r2SCAN gives a neutral vacancy on the Zr sublattice (12-fold site) in Fe1 Zn1 Zr6 (space group C2/m, monoclinic) (supercell size: 32 atoms, reference: pure elements) a defect formation enthalpy ΔH_f of 2.72 eV. PBEsol+D3(BJ) predicts that Na2 O4 Rb1 Sb1 (space group I222, orthorhombic) has a calculated E_gap of 2.74 eV. r2SCAN+rVV10 gives In2 Sc1 Zn1(001) (space group Cmcm, orthorhombic) (5.0 Å thick) (remark: doubtful) a density of states within about 0.2 eV of the Fermi energy of 0.666 states/eV per atom. HSE06 gives the (100) surface of Ca2AsH (space group P4/nmm) (8.7 Å film) an E_surf of 0.61 J/m2. vdW-DF3-opt1 gives Ga replacing Al (10-fold site) in Al1 La1 (space group Cmcm, orthorhombic) (site fraction 1/16) (remark: doubtful: it includes the strain energy of another functional's geometry) a ΔE_sub of -0.41 eV. HSE06 gives Al substituting for Cd in Cs2Cd2AsBi (space group P4mm) (1 in 8) a density of states within about 0.4 eV of the Fermi energy of 0.106 states/eV per atom. PBEsol gives Ti replacing Hf (6-fold site) in Ti2Ni-type Hf₂Rh (site fraction 1/16) a ΔE_sub of 0.00 eV. HSE06 gives Ag replacing Pt (next to 8 Ni and 4 Pt) in Co2 Ni5 Pt5 (space group C2/m, monoclinic) (site fraction 1/15) a maximum spin magnetic moment on a single atom of 2.404 μ_B. HSE06 predicts that Ca1 Ir2 Nb1 Ti1 (space group I-4m2, tetragonal) has a density of states within about 0.4 eV of the Fermi energy of 0.493 states/eV per atom. r2SCAN+D3(BJ)-ATM predicts that a neutral vacancy on the As sublattice (site 6 of 6) in Al4 As6 Ga1 In1 (space group Cm, monoclinic) (supercell size: 36 atoms, reference: pure elements) has a defect formation enthalpy ΔH_f of 3.53 eV. HSE06 predicts that Ag replacing Ti in MoSi2-type Ti₂Pd (space group I4/mmm, tetragonal) (site fraction 1/18) has a density of states within about 0.4 eV of the Fermi energy of 0.595 states/eV per atom. PET-MAD-S 1.6 (machine-learned potential) predicts that As1 Hf1(001) (space group Cmcm, orthorhombic) (10.9 Å thick) has an E_surf of 2.02 J/m2. r2SCAN gives a neutral La-on-Pt antisite defect (next to 2 Zn) in La3 Pt4 Zn4 (space group C2/m, monoclinic) (supercell of 33 atoms) a density of states within about 0.4 eV of the Fermi energy of 0.550 states/eV per atom. r2SCAN gives the (100) surface of Cu2SiS3 (space group Cmc21) (16.2 Å film) an E_surf of 0.26 J/m2. r2SCAN gives a neutral vacancy on the Y sublattice in Ba1 Ru1 Y3 (space group P6₃/mmc, hexagonal) (supercell of 30 atoms) a density of states within about 0.4 eV of the Fermi energy of 0.926 states/eV per atom. SevenNet-l3i5 (machine-learned potential) gives a neutral vacancy on the N sublattice (6-fold site) in N5 Zr4 (space group C2/m, monoclinic) (27-site supercell, μ_N at the N-rich limit) a defect formation enthalpy ΔH_f of 3.59 eV. r2SCAN predicts that a neutral vacancy on the Al sublattice in Al1 Hf1 Pt1 (space group P-62c, hexagonal) (supercell of 36 atoms) has a density of states within about 0.4 eV of the Fermi energy of 0.430 states/eV per atom. r2SCAN predicts that Rh substituting for Co in VCo3 (space group Pm-3m) (1 in 24) has a density of states within about 0.4 eV of the Fermi energy of 0.793 states/eV per atom. r2SCAN+D3(BJ) predicts that Cl6 Li1 Rb1 Sn1(11-20) (space group P312, trigonal) (9.7 Å thick) has an E_surf of 0.33 J/m2. WC gives Rb1 S2 Sc1(11-20) (space group R-3m, rhombohedral) (9.5 Å thick) an E_vac − E_VBM of 3.86 eV. HSE06 gives a neutral vacancy on the Ta sublattice in Ir1 Ta3 Zr2 (space group P6₃/mmc, hexagonal) (supercell of 36 atoms) a density of states within about 0.4 eV of the Fermi energy of 0.559 states/eV per atom. PET-OMat-S (machine-learned potential) gives K2VBr6 (space group Fm-3m) a longitudinal sound speed in the polycrystalline material of 2.219 km s⁻¹, a transverse acoustic velocity v_T in polycrystalline form of 1.064 km s⁻¹ and a Debye temperature derived from elastic moduli of 111.7 K. HSE06 predicts that O4 Sr1 U1(11-20) (space group R-3m, rhombohedral) (3.9 Å thick) has an E_vac − E_VBM of 5.69 eV. LDA predicts that Ag1 Ti2(100) (space group I4/mmm, tetragonal) (7.3 Å thick) (remark: doubtful: it includes the strain energy of another functional's geometry) has an E_surf of 2.20 J/m2. HSE03 predicts that Al1 Pd2 (space group Pnma, orthorhombic) has a calculated E_gap of 0.00 eV. PBEsol predicts that Te substituting for Sb (site 2 of 2) in a sheet of InSbSe (1 in 12) (remark: doubtful) has a workfunction of 3.75 eV. PBEsol gives Cs1 I3 Yb1(001) (space group Pnma, orthorhombic) (8.3 Å thick) an E_surf of 0.18 J/m2. vdW-DF-cx gives Ga1 In1 P2 (space group P3m1, trigonal) (remark: doubtful: it includes the strain energy of another functional's geometry) an enthalpy of formation of -0.24 eV per atom. SOGGA gives a neutral Sb-on-Te antisite in Sb3Te2 (space group R-3m) (65-atom cell, Te-rich) (remark: doubtful: it includes the strain energy of another functional's geometry) a defect formation enthalpy ΔH_f of 0.65 eV. PBEsol predicts that Ba1 I6 In1 Sr1 Tl1 (space group R3, rhombohedral) has an elastic stiffness constant C33 of 14.56 GPa, an elastic stiffness constant C44 of 4.08 GPa, a maximum phonon frequency at Γ (simulation cell) of 117.1 cm-1, an alloy formation enthalpy from the R3 parent compounds BaSrTl₂I₆ and BaSrIn₂I₆ of 0.168 meV/atom, a Poisson's ratio ν_H in the Hill approximation of 0.412 and a longitudinal sound speed in the polycrystalline material of 2.003 km s⁻¹. r2SCAN predicts that Ru replacing Ga in chalcopyrite AgGaSe₂ (site fraction 1/10) has an a of 6.010 angstrom, a c lattice constant of 10.99 angstrom, a mean distance between the dopant and its 4 nearest neighbours of 2.389 angstrom and a relative change in volume per atom of -0.273 %. PBEsol gives the (11-20) surface of Sc2ZrN2 (space group R-3m) (9.6 Å film) a density of states within about 0.2 eV of the Fermi energy of 0.609 states/eV per atom.